First-principles data

Crystal & System & Method & Remark & Result \\
\hline
amorphous Al2O3 with 7.2×10¹⁴ OH/cm² & reaction O-H* + Ru(EtCp)2 → O-Ru(EtCp)* + EtCpH (Ru(EtCp)2 = bis(ethylcyclopentadienyl)ruthenium) at a full inhibitor layer of bis(dimethylamino)dimethylsilane (bound by SiMe2(NMe2)2 + H* → SiC4H12N* + C2H7N; 1.8 per nm²), less one molecule per cell,, 1.11 nm² cell & rev-vdW-DF2//r²SCAN+rVV10 & not checked against measurements; one patch of a glass that a learned potential made; the slab has a lower form & reaction energy from the separated reactants to the adsorbed products 0.52 eV; reaction energy including product desorption, relative to the separated reactants 1.58 eV \\
elementary step TiH(NH)F* → Ti(NH)F* + H* at the N/Ti-terminated (100) surface of TiN & - & r²SCAN+rVV10//rev-vdW-DF2 & this method puts whole depositions too far uphill & ΔrE for separately adsorbed species 0.96 eV \\
CH3NH* dissociation to CH3* + NH* on Si-terminated TiSi2 (C54) (111) & - & rev-vdW-DF2 & not checked against measurements & ΔrE for separately adsorbed species -0.29 eV \\
amorphous SiO2 with 4.1 OH per nm² & reaction O-H* + HfCp2Me2 → O-Hf(C5H5)2Me* + CH4 (HfCp2Me2 = bis(cyclopentadienyl)dimethylhafnium) at a full inhibitor layer of acetic acid (bound by AcOH + OH* → C2H3O2* + H2O; 3.4 per nm²), 1.45 nm² cell & optB88-vdW//r²SCAN+rVV10 & not checked against measurements; a spectator ligand has slipped on or left its metal; one patch of a glass that a learned potential made; the slab has a lower form & reaction energy from the separated reactants to the adsorbed products -0.98 eV; reaction energy including product desorption, relative to the separated reactants -0.78 eV \\